When Heusler Ni2TaAl is calculated with r2SCAN meta-GGA, the volume is 13.1 Å³ per atom.